Q: What does SevenNet-0 (machine-learned potential) give for ordered Mg0.125Cd0.125Zn0.75O (space group Pm, No. 6)?
A: The K0 is 125 GPa.

Task: estimate the LDA result for the (11-20) facet of WTiC2 (space group R-3m, No. 166) (slab thickness = 4.5 Å).
Answer: calculated band-gap energy 0.00 eV